Calculated properties

## In-Zn-O in the amorphous phase (In:Zn at. ratio 2:1), O atom (bonded to 3 In and 1 Zn at 2.01 to 2.35 Å), defect-free, quenched sample 5
DFT (r2SCAN) results
remark: such values missed their lab check; a learned potential made the glass
NQCC C_Q for ¹⁷O: 2.52 MHz
quadrupolar asymmetry: 0.79

## one Sr atom on free-standing monolayer 1T-ZrS2 with two S vacancies, one in each face and as close as they can be, at the transition state for passing through
r2SCAN+rVV10 results
sheet deformation energy: 2.64 eV

## cubic diamond (carbon), ($\mathrm{C_{i}}$–$\mathrm{H_{i}}$) defect complex, charge 0, Cs symmetry, local vibrational mode: the highest of 7, mainly a stretch of C-H
DFT (r2SCAN) results
v = 0 → 1 transition wavenumber in this mode's one-dimensional anharmonic potential: 3691 1/cm
anharmonic v = 0 → 2 transition wavenumber: 7279 1/cm
anharmonic fundamental wavenumber with deuterium substituted for hydrogen: 2714 1/cm
anharmonic H/D frequency ratio: 1.360
relative anharmonic correction to the harmonic frequency: -2.7 %

## ($\bar{1}$11)-oriented monoclinic ZrO$_2$ after surface hydroxylation (4.5 × 10¹⁴ OH/cm² in bridging sites), Cl atom (bonded to Mo; one of 2 alike) of intact adsorbed MoOCl4, coverage 0.75 per nm²
PBEsol ΔSCF on r2SCAN+rVV10 geometries results
remark: not checked against measurements; a bond of the surface opens
Cl 2p3/2 XPS chemical shift referenced to the Cl atom bonded to Mo in the free MoOCl$_4$ molecule: -2.88 eV

## bare α-Al2O3(1-102), ordered monolayer of the amine C6H7N (R-NH2 → RNH2*, R = phenyl), 4.11 molecules per nm², 2 per cell
BEEF-vdW on rev-vdW-DF2 geometries results
remark: this kind of calculation missed its lab check; such changes were mostly too negative
coating-induced vacuum level shift without band bending: -1.75 eV

## H-terminated Si(100)-(2×1) (one H per dimer atom), gain peak (mostly the symmetric C-H stretch of CH3 bonded to N) in the infrared difference spectrum (after less before, reacting groups only, field normal to the surface, 20 cm-1 line width) of the step Si-H* + Mo(NtBu)2(NMe2)2 → Si-Mo(NtBu)2(NMe2)* + HNMe2, 1.2 nm² cell
r2SCAN+rVV10 results
remark: not checked against measurements; the product may have lower forms
ΔI$_{IR}$ gained per cell (equal-height single line): 31 km/mol

## fluorinated m-HfO$_2$($\bar{1}$11) slab with 18.3 F atoms per nm² of surface, O atom (bonded to C and Si; one of 2 alike) of intact adsorbed Si(OEt)4, coverage 0.76 per nm²
PBEsol ΔSCF on r2SCAN+rVV10 geometries results
remark: its lab check passed, but had no case like this; the surface is metastable, as it has a lower form; a bond of the surface opens
E$_B$(O 1s) (adsorbate-free surface E$_{vac}$ = 0, calibrated to one experimental line): 539.21 eV
O 1s binding energy shift relative to the substrate peak: 1.38 eV

## AlCl3 adsorbed on Al/Co-terminated CoAl(110) precovered with 6.6 Cl per nm², 0.91 nm² cell
r2SCAN+rVV10//rev-vdW-DF2 results
remark: the same calculation in rev-vdW-DF2 missed its lab check on clean surfaces; the energy of spin polarization is rev-vdW-DF2's; the layer rearranges into a higher form than its reference, and a lower one may exist; an adsorbed state may be short-lived; the slab's lower magnetic state isn't used
E$_{ads}$ (negative if bound): -0.99 eV

## α-cristobalite SiO$_2$(101) slab with single (Q3) silanols at a coverage of 4.9 nm⁻², Sb atom (in C6H18ClSb2Si2; bonded to Cl and Sb, and to O of the surface) of the adsorbed product of the step O-SbCl2* + Sb(SiMe3)3 → O-SbCl(Sb(SiMe3)2)* + SiMe3Cl (earlier: SbCl3 binds at O-H and loses Cl as HCl), coverage 0.61 per nm²
r2SCAN on r2SCAN+rVV10 geometries results
remark: the product may have lower forms; less sure, as electrons probably drifted into a level that the hole pulls down
final-state Bader charge of Sb, including the core-hole charge: 1.41 e
adsorbate's uptake of Bader electrons in response to core ionisation (overstates the charge transfer): 0.21

## In-Zn-O in the amorphous phase (In:Zn at. ratio 1:5), Zn atom (bonded to 4 O; 3.56 Å from the defect) at an O vacancy holding one H (charge +1; as H on metal; the missing O was bonded to 4 Zn; nearest metals Zn at 1.9 Å, Zn at 2.0 Å, Zn at 2.2 Å, Zn at 2.3 Å and Zn at 2.7 Å)
LAK on r2SCAN geometries results
remark: such values missed their lab check; a learned potential made the glass
⁶⁷Zn quadrupolar coupling constant C_Q: 17.4 MHz

## bare ZrN(100), ordered monolayer of the amine C8H19N (R-NH2 → RNH2*, R = octyl)
BEEF-vdW on rev-vdW-DF2 geometries results
remark: this kind of calculation missed its lab check
energetically most favorable coverage on a per-molecule basis (out of 3.18, 3.82 and 4.77): 3.18 molecules/nm²

## SrO-terminated (001) surface of tetragonal SrTiO$_3$, bare before adsorbing 9.9 HBr per nm², 1.21 nm² cell
r2SCAN+rVV10 results
remark: a lower structure may exist; a rebuilt layer, which a real surface needn't reach
average Bader charge, before surface modification, on surface Sr atoms that receive 3 added Br: 1.61 e
Q$_{Bader}$ (mean, after modification) of surface Sr bonded to 3 added Br: 1.66 e
average initial length of the Sr–O back bonds left unbroken by the modification, for surface Sr atoms that bond to 3 added Br: 2.699 Å
average length of the unbroken Sr–O back bonds after surface modification, for surface Sr atoms with 3 added Br attached: 2.704 Å

## gaseous ReO3Br, name: bromotrioxorhenium
binary-encounter-Bethe (BEB) theory on G0W0 levels//ωB97X-D3(BJ) results
remark: not checked against measurements
total electron-impact ionization cross section at 12 eV: 0.00130 Å²
total electron-impact ionization cross section at 15 eV: 1.01 Å²
total electron-impact ionization cross section at 20 eV: 3.65 Å²
total electron-impact ionization cross section at 30 eV: 7.49 Å²
total electron-impact ionization cross section at 50 eV: 11.0 Å²
total electron-impact ionization cross section at 70 eV: 12.1 Å²

## NCO⁻ + La(NCO)$_2$ fragmentation channel in DEA to gaseous La(NCO)$_3$
r2SCAN-D4//ωB97X-D3(BJ) results
remark: not checked against measurements
thermodynamic threshold energy at 0 K: 1.71 eV

## anatase TiO$_2$ supercell of 16 formula units with 1 B and 1 Ta substituting for Ti, lowest arrangement found, stress-free, space group P1
HSE06 on r2SCAN+rVV10 geometries results
remark: not checked against measurements
calculated bandgap energy: 3.76 eV

## HZO in Pc, point defect $\mathrm{Co_{Hf}}$, polar orthorhombic phase, Hf and Zr in alternate (001) planes, charge -2, spin 3/2, about C1 symmetry, nucleus: O with 2 Zr at 2.08 to 2.20 Å, 1 Hf at 2.16 Å and 1 Co at 2.28 Å, 2.28 Å from the atom with the most spin
hybrid DFT (HSE06) results
¹⁷O principal hyperfine coupling constant (smallest in magnitude): -5.78 MHz
¹⁷O A-tensor eigenvalue of intermediate magnitude: -5.92 MHz
¹⁷O principal hyperfine coupling constant (largest in magnitude): -12.3 MHz
core-polarization contribution to the ¹⁷O isotropic hyperfine coupling constant: 1.06 MHz

## fluorinated cubic bixbyite Y$_2$O$_3$(111) (initial bridging F density 3.1 nm⁻²) at an adsorbed HF coverage of 2.1 nm⁻², 1.94 nm² cell
r2SCAN+rVV10 results
change in vacuum level on surface modification, aligned to the potential in the slab interior: -0.71 eV

## Al(N(CH$_3$)$_2$)2* + ZrBr$_4$* → Al(N(CH$_3$)$_2$)2Br* + ZrBr$_3$* on Al-terminated D0_23 ZrAl$_3$(110)
RPBE//rev-vdW-DF2 results
remark: this method puts whole depositions too far uphill
energy of reaction with all species adsorbed separately: 0.38 eV

## a single Zr adatom on Ni(100)
r2SCAN+rVV10 results
remark: this method missed its lab check on metal adatoms; the adatom is metastable, as it's lower once it enters or rearranges the surface
adsorption energy referenced to the isolated gas-phase atom (negative if bound): -6.584 eV

## hexagonal silicon carbide in P6$_3$mc, Mg substituting for Si at the C-core basal-plane 90° Shockley partial, 4H polytype, Burgers vector 1/3⟨1-100⟩, line along ⟨11-20⟩, glide plane (0001), core structure: glide set, with the double-period reconstruction, one defect per 12.3 Å of line
HSE06 on r2SCAN geometries results
remark: the same calculation in r2SCAN missed its lab check in Si
binding energy to the dislocation (positive = attractive) at a Fermi level 0.49 eV above the VBM: 2.02 eV
binding energy to the dislocation (positive = attractive) at a Fermi level 2.91 eV above the VBM: 0.98 eV

## O vacancy with added F near the amorphous HfO$_2$/amorphous SiO$_2$ interface, 5.5 Å into the amorphous SiO2 from interface 1
TASK results
remark: one site in one model; shallow levels aren't counted
equilibrium trap charge state with E$_F$ at E$_v$ of a-HfO$_2$: 1 e
q at E$_F$ = E$_{CBM}$ of amorphous HfO$_2$: -1 e

## amorphous In-Ga-Zn oxide (In:Ga:Zn = 3:2:1), O atom (neighbours Ga at 1.83 Å (which has 4 O), In at 2.06 Å (5 O), In at 2.25 Å (6 O); H at 2.07 Å; 2.07 Å from the defect) at an O vacancy holding one H (charge -1; as H on metal; the missing O was bonded to 2 In and 2 Ga; nearest metals Ga at 1.6 Å, Ga at 1.7 Å, In at 2.5 Å, In at 2.9 Å and In at 3.5 Å)
HSE06 ΔSCF on r2SCAN geometries results
remark: not checked against measurements; a learned potential made the glass; metals trap two of the electrons, and in HSE06 such forms are almost never as stable as charge +1; includes a lasting rearrangement of the glass; without the cell's charged background, about 0.2 eV higher per unit of positive charge
O 1s core-level binding energy shift relative to the O average in the defect-free film: 0.06 eV

## Co/Cu(100) (single Co adatom, 0.25 ML O)
transition-state theory on r2SCAN+rVV10 results
remark: not checked against measurements; the added element's arrangement is assumed; the prefactor is assumed, and may be tenfold off
Γ$_{hop}$ per path in the easiest direction at 25 °C: 9.9e-07 s⁻¹
Γ$_{hop}$ per path in the easiest direction at 100 °C: 0.0074 s⁻¹
Γ$_{hop}$ per path in the easiest direction at 250 °C: 210 s⁻¹
Γ$_{hop}$ per path in the easiest direction at 400 °C: 66000 s⁻¹

## reaction Ti(N(CH3)2)4(g) → Ti(s) + 4 HCN(g) + 2 H2(g) + 4 CH4(g)
rev-vdW-DF2 results
remark: this method missed its lab check, putting depositions too far uphill
electronic energy change of the reaction, ΔE: 7.04 eV
thermodynamic driving force as ΔG of reaction at 200 °C, each gas at 1 bar: -0.01 eV
thermodynamic driving force as ΔG of reaction at 300 °C, each gas at 1 bar: -1.28 eV
thermodynamic driving force as ΔG of reaction at 400 °C, each gas at 1 bar: -2.53 eV

## 2H-molybdenum diselenide, point defect $\mathrm{Ce_{Mo}}$
r2SCAN+rVV10 with HSE06 band edges results
remark: such peaks were too low in GaN; not checked against measurements
emission peak energy for radiative hole capture in charge state -2: 0.68 eV

## Ga-Zn-O in the amorphous phase (Ga:Zn at. ratio 5:1), Zn atom (bonded to 4 O; 3.07 Å from the defect) at interstitial H (charge +1; as a hydroxyl; nearest metals Ga at 2.3 Å, Zn at 2.3 Å, Ga at 2.6 Å, Ga at 2.7 Å and Ga at 2.8 Å)
DFT (r2SCAN) results
remark: such values missed their lab check; a learned potential made the glass; includes a lasting rearrangement of the glass
⁶⁷Zn quadrupolar coupling constant C_Q: 20.2 MHz
quadrupolar asymmetry: 0.48

## layered hexagonal (held flat) Al0.75Sc0.25N with Mg on 8.33% of the cation sites and Hf on 8.33% of the cation sites, stress-free, one quasi-random Al28Sc12Hf4Mg4N48 cell
r2SCAN+rVV10 results
average Bader charge per Al atom: 2.51 e
average Bader charge per Hf atom: 2.35 e
average Bader charge per Sc atom: 1.89 e
average Bader charge per Mg atom: 1.70 e
average Bader charge per N atom: -2.27 e

## Pt2Al3 in P-3m1, free-standing 1.9 nm thick (10-10) film, 16 atomic layers, both faces Al-terminated, 300 K, current along [0001]
DFT (r2SCAN) results
remark: not checked against measurements
width-normalised ballistic conductance for a chemical potential shift of -0.2 eV: 7.28 G₀/nm
width-normalised ballistic conductance for a chemical potential shift of -0.1 eV: 6.56 G₀/nm
width-normalised ballistic conductance for a chemical potential shift of +0.1 eV: 5.74 G₀/nm
width-normalised ballistic conductance for a chemical potential shift of +0.2 eV: 5.61 G₀/nm

## CH$_3$CO* dissociation into CH$_3$* and CO* on Ir(100)
harmonic transition-state theory on rev-vdW-DF2 results
remark: this method missed its lab check on barriers
log10(k$_f$/s⁻¹) at 200 °C: 0.0
log10(k$_f$/s⁻¹) at 300 °C: 2.3
log10(k$_f$/s⁻¹) at 400 °C: 4.0
common logarithm of the rate constant of the back reaction in s⁻¹ per site, at 300 °C and unit coverages: -3.4

## combined HF and H$_3$O⁺ cleavage of the Si-O bond of SiH(CH$_3$)$_2$-OSiH$_3$, a cluster model of a silylated oxide or low-k film, in water, 3 further explicit waters, etchant at 1 mol/L, its parts already together, direct path with no adduct
ωB97M-V/C-PCM//B3LYP-D4 results
remark: this method missed its lab check
ΔG of the reactant complex vs. separated reactants (25 °C): 34.9 kJ mol⁻¹
ΔG‡ relative to separated reactants (Si–F forming, Si–O breaking, 2 H transfers, 25 °C): 90.8 kJ mol⁻¹
ΔG$_{PC}$ relative to isolated reactants (T = 25 °C): 13.8 kJ mol⁻¹

## GaAs (F-43m) with Hg on 3.12% of the Ga sites (6.9×10²⁰ cm⁻³), periodic array of neutral dopants, at the undoped r2SCAN lattice, no spin-orbit coupling
TASK on r2SCAN geometries results
remark: not checked against measurements
L-valley energy relative to the conduction band minimum in the undoped host: 0.337 eV
L-valley energy shift with respect to the CB edge due to doping: 0.020 eV

## an O vacancy near the interface of Hf0.5Zr0.5O2/SiO2 on Si(001), 1.1 Å into the amorphous Hf0.5Zr0.5O2 from interface 2, the first interface of SiO2 with Hf0.5Zr0.5O2, at a site bonded to 1 Hf + 2 Zr
TASK results
remark: one site in one model; a metastable level in HSE06; not converged with the cell's size; a lower structure may be missing; the same calculation in HSE06 missed its lab check
energy of the +2/+1 charge transition level above the valence-band maximum of silicon: 0.88 eV